DFT results

Crystal & Space group & Theory & Ionization energy [eV] \\
\hline
KSbTeSe(001) surface & P2$_1$/m, #11 & r²SCAN+rVV10 & 5.11 \\